First-principles data

B2 MgLu (Pm$\bar{3}$m, #221); r2SCAN; spectral position of the reflectivity minimum: 480 nm; R at the reflectance dip: 52 %
AlIn$_{2}$Zr$_{6}$ (P$\bar{6}$2m, #189); r2SCAN; spectral position of the reflectivity minimum: 530 nm; R at the reflectance dip: 40 %